At the PBEsol level, Cu$_{5}$Al$_{6}$ in Immm, orthorhombic (remark: without LO-TO splitting) shows a highest optical phonon frequency at Γ of 340 cm-1.

At the rev-vdW-DF2 level, Au$_{2}$SiO$_{3}$ in P2$_{1}$/m, monoclinic shows a computed E$_{g}$ (direct) of 1.359 eV.

According to TASK, β-Al$_{2}$TiO$_{5}$ in Cmcm, orthorhombic has a directional harmonic mean hole mass ⟨1/m$_{h}$*⟩⁻¹ of 1.078 m0.

According to PBEsol, Ac2OH4 in R-3m has a single-crystal elastic constant C13 of 32.38 GPa, a single-crystal elastic constant C33 of 135.9 GPa, a single-crystal elastic constant C44 of 30.99 GPa, a Hill-averaged Poisson ratio of 0.320, a longitudinal sound velocity v$_{l}$ (polycrystalline) of 3.917 km s⁻¹ and a polycrystalline transverse sound velocity of 2.015 km s⁻¹.